{"compound": "huntite-type NdGa3B4O12", "method": "r2SCAN", "electron density of states mass [m_e]": 0.63, "effective density of conduction states at 300 K [per cm³]": 1.2e+19, "distance to the next conduction band [eV]": 0.56, "hole mass [m_e]": 5.3, "hole density of states mass [m_e]": 7.0, "effective density of valence states at 300 K [per cm³]": 4.7e+20}